Simulation summary

Task: estimate the r2SCAN molecular dynamics result for one impact of a neutral 4 eV Xe atom on bare Pt(111) slab (θi = 45° from the normal, impact parameters b1 = 1.61 Å and b2 = 1.20 Å (both top-layer Pt), Ts = 0 K, at F_max on the projectile) (remark: one trajectory, not a mean).
Answer: force on the bombarding species 4.8 eV/Å, d(projectile–nearest Pt) 2.38 Å, vertical distance of the projectile below the host's top atom (negative above it) -2.17 Å and projectile kinetic energy 2.62 eV

Task: estimate the ωB97M-V//ωB97X-D3(BJ) result for gaseous Hf(NMe2)(OMe) (name: (dimethylamido)(methoxo)hafnium).
Answer: change in cation energy upon geometry optimization from the neutral structure -0.35 eV

Q: What does r2SCAN give for a Ga atom (bonded to 4 O at 1.78 to 1.87 Å) in In-Ga-Zn oxide (amorphous, 2:3:1 metal atomic ratio) (defect-free quenched configuration #1) (remark: such values missed their lab check; a learned potential made the glass)?
A: The ⁷¹Ga C_Q is -18.6 MHz and the quadrupole asymmetry parameter η is 0.17.

Task: estimate the HSE06 on r2SCAN+rVV10 geometries result for a rhombohedral-stacked MoS2 bilayer in the AbA BcB configuration (compressive normal stress of 8 GPa across the layers, letters run bottom to top, capital letters denote anions) (remark: not checked against measurements).
Answer: energy of the valence band top at the Gamma point measured from the vacuum level above -5.508 eV, layer-projected weight of the valence band maximum (VBM) on layer 1 from the bottom 46 %, layer-projected weight of the valence band maximum (VBM) on layer 2 from the bottom 55 %, CB edge position (K point) vs. top vacuum level -4.442 eV, fraction of the CBM state localized on layer 1 from the bottom 100 % and fraction of the CBM state localized on layer 2 from the bottom 0.00 %

Task: estimate the B2GP-PLYP-D3(BJ)//ωB97X-D3(BJ) result for the gas-phase dissociative ionization e⁻ + ReO(OH) → Re(OH) + O⁺ + 2 e⁻ (remark: not checked against measurements).
Answer: thermodynamic threshold energy at 0 K 20.52 eV

Q: What does HSE06 give for V_O near the a-HfO2/a-Al2O3 interface (5.0 Å into the amorphous Al2O3 from interface 1, total charge +2, reaction: H in the O vacancy + H on a nearby anion → the vacancy + H2) (remark: one path at one site in one model; not checked against measurements)?
A: The forward barrier height is 1.26 eV, the activation energy of the reverse reaction is 0.31 eV and the reaction energy ΔEr (EFS − EIS) is 0.95 eV.

Task: estimate the HSE06-D3(BJ)//r2SCAN+rVV10 result for the etch step (*O)2SnF2 + HCl(g) → (*O)SnClF2 + *OH (HCl breaking the Sn-O back bond; once the site has reacted with 1 HF; Sn in place of the reacting Si atom; the site also has a dative bond to *OH) on α-cristobalite SiO2(101) with 4.9 single silanols per nm² (1.63 nm² cell) (remark: not checked against measurements; a lower adsorbed state, with the proton already passed, may exist).
Answer: energy of adsorption before reaction (negative = favourable) -0.52 eV

Task: estimate the r2SCAN result for Si solute at the fcc Ir Σ7 (321)[-111] STGB (1.21 at/nm² of solute) (remark: this method missed its lab check).
Answer: segregation energy at the most favorable segregation site, referenced to the lowest-energy bulk Ir site (negative means segregation is favorable) -0.91 eV

Q: What does optB88-vdW//rev-vdW-DF2 give for CH3CNHCH3 on Ru(10-15) (remark: the same calculation in rev-vdW-DF2 missed its lab check)?
A: The formation energy E_f with respect to gaseous CH4, NH3 and H2 is 1.43 eV.

Q: What does ωB97M-V/SMD//B3LYP-D4 with 12 explicit outer waters plus a DLPNO-CCSD(T) correction found without them give for the ionization of [Sc(OH)(H2O)5]²⁺ in water to H⁺ and the conjugate base [Sc(OH)2(H2O)4]⁺ (remark: the same calculation in ωB97M-V/SMD missed its lab check; the method's mean absolute error on like measurements is 1.9 log units)?
A: The acid dissociation exponent at 25 °C is 6.8.

Q: What does ωB97M-V/SMD//B3LYP-D4 with 12 explicit outer waters give for the aqueous half-reaction [RuF3(OH)2(H2O)]⁻ + e⁻ ⇌ [RuF3(OH)2(H2O)]²⁻ (remark: the method's mean absolute error on like measurements is 0.19 V)?
A: The standard reduction potential vs. SHE is 0.44 V.

Q: What does PBE0-D3(BJ) on r2SCAN+rVV10 geometries give for the reaction B-O + NH3 → B-NH2 + H-O of one molecule with one B-O bond in B-doped silica glass with B/Si = 4/15 (simulated as Si30B8O72) (for one 1.37 Å B–O bond selected for low product energy, attacked B coordinated by 3 O, leaving O by 2 B, B–O–B angle 130°) (remark: barely checked against measurements; the glass is a bond-switching model; probably about 0.2 eV too low, to judge by coupled cluster on molecules)?
A: The energy of the transition state with respect to the separated reactants (free molecule and glass) is 0.37 eV and the Ea (from the molecule's lowest state next to the bond) is 1.42 eV.

Q: What does LAK on r2SCAN geometries give for an O atom (bonded to 1 In, 1 Ga and 1 Zn; 2.65 Å from the defect) at an O vacancy holding two H (charge +2; as one H on metal and a hydroxyl; the missing O was bonded to 2 In and 1 Zn; nearest metals In at 1.9 Å, Zn at 2.3 Å, In at 2.6 Å, Ga at 2.9 Å and Ga at 3.3 Å) in In-Ga-Zn oxide (amorphous, 3:2:1 metal atomic ratio) (remark: such values missed their lab check; a learned potential made the glass)?
A: The ¹⁷O quadrupole coupling constant (C_Q) is 3.51 MHz.

Q: What does rev-vdW-DF2 give for an ordered monolayer of the aminosilane C16H37NSi (O-H* + R-SiMe2(NMe2) → O-SiMe2R* + HNMe2, R = dodecyl) on β-Si3N4(0001) substrate with 6.0 OH sites/nm² and 6.0 NH sites/nm² (molecular coverage 2 nm⁻², 1 per periodic cell) (remark: this kind of calculation missed its lab check; such changes were mostly too negative)?
A: The Φ_coated − Φ_uncoated (step in E_vac at zero band bending) is -1.13 eV.

Task: estimate the TASK on r2SCAN geometries result for H-doped ZnO (P63mc, 6.25% of O sites substituted, 2.6×10²¹ cm⁻³) (neutral impurities periodically arranged on sites of 3m symmetry, undoped crystal's r2SCAN cell dimensions, no spin-orbit interaction) (remark: not checked against measurements; another form is close in energy, and other methods may prefer it).
Answer: EF − EC (rigid-band approximation, undoped host at the same electron concentration) 1.711 eV and rigid-band DOS at EF of the host at the same n-type carrier concentration 3.2e+21 per eV per cm³

Task: estimate the LC-ωPBE-D3(BJ)/SMD//B3LYP-D4 with no outer waters result for the aqueous equilibrium [TeO(OH)5]⁻ + C6H8O7 ⇌ [Te(C6H5O7)(OH)4]⁻ + 2 H2O (ligand, in any protonation state: citrate) (remark: not checked against measurements, and ωB97M-V/SMD's mean absolute error on binding constants is 8.1 log units).
Answer: log_10 K (25 °C) 7.8